Tl2Ba2AgO6 (I4/mmm) by DFT-r2SCAN -> lowest principal plasma energy 0.21 eV, α_sol (flat surface) 73 %, visible light transmission (VLT) at 200 nm film thickness 22 %